Computed values

Crystal & Symmetry & Theory & Remark & Relative energy vs. P2/m ordering [meV atom⁻¹] \\
\hline
YSc2N3 & #11 & SCAN & doubtful: it includes the strain energy of another functional's geometry & -17.48 \\